1. Zn2GeS4 [I-4], temperature: 300, doping: 19: r²SCAN conductivity effective mass m*_c for 10¹⁹ cm⁻³ n-type doping at 300 K 0.30 m_e, n-type complexity factor N_v*K* at 300 K and n = 10¹⁹ cm⁻³ 1.1, maximum n-type power factor along the best axis at 300 K (τ = 10 fs) 5.5 μW/(cm K²), hole inertial (conductivity) effective mass at 300 K for p = 10¹⁹ cm⁻³ 0.90 m_e, N_v*K* for 10¹⁹ holes/cm³ at T = 300 K 5.4, doping-optimized p-type power factor along the most favorable axis at 300 K for a 10 fs scattering time 34.0 μW/(cm K²)